Calculated properties

According to DFT (PBEsol), ringwoodite (Mg2SiO4) has a ΔHf of -2.9 eV per atom. As measured, it has a formation enthalpy of -2133.2 kJ/mol (γ (spinel), 298 K, assessed from calorimetry and phase equilibria). At the PET-OMat-S (machine-learned potential) level, WC-type NbN shows a ΔHf of -1.1 eV per atom. Experiment gives NbN (phase not stated) a formation enthalpy of -237.7 kJ/mol, or -1.232 eV/atom (298 K). At the DFT (LDA) level, SrCa3Zn2N4 (Amm2) shows a ΔHf of -0.9 eV per atom. According to DFT (PBE), YCdGe (P63/mmc) has a ΔHf of -0.5 eV per atom. According to RPBE, NiCu3 (#187) has a ΔHf of 0.0 eV per atom. According to DFT (r2SCAN), WMoGe2Si2 (P4mm) has a ΔHf of -0.2 eV per atom. At the PET-OMAD-S (machine-learned potential) level, CdHgSe2 (P3m1) shows a ΔHf of -0.4 eV per atom. At the DFT (PBEsol) level, ordered AlP0.5As0.5 (#160) shows a ΔHf of -0.5 eV per atom. According to DFT (LDA), Al2NP (#115) has a ΔHf of -0.9 eV per atom. According to DFT (PBE), ordered Zr0.5Ti0.5N (#160) has a ΔHf of -1.4 eV per atom. At the PET-OMAD-S (machine-learned potential) level, MgAlSi (#129) shows a ΔHf of 0.0 eV per atom. According to DFT (PBEsol), rutile SnO2 (P42/mnm) (started as Pnnm) has a ΔHf of -1.8 eV per atom. In experiments on it, the formation enthalpy is -580.7 kJ/mol (tetragonal, 298 K). According to r2SCAN+D4, AlB2P2As (I-4m2) has a ΔHf of -0.3 eV per atom. According to DFT (r2SCAN), CuIr (P4/mmm) has a ΔHf of 0.3 eV per atom. According to PBEsol+SOC, ordered Sc0.5Ga0.5N (#166) (remark: doubtful: it includes the strain energy of another functional's geometry) has a ΔHf of -1.1 eV per atom. At the DFT (PBEsol) level, NaTlSe2 (#166) shows a ΔHf of -0.5 eV per atom.